DFT results

[HSE06] PtPd9Zn2 in P4/mmm: electronic density of states near the Fermi level (within about 0.4 eV) = 0.767 states/eV per atom